First-principles data

HSE06 run on La2CoNi5Cu4 (Cmmm) (remark: doubtful: it includes the strain energy of another functional's geometry) finished: E_mix (ref. LaNi3Cu2 and LaCo3Cu2, both P6/mmm) = -40.06 meV/atom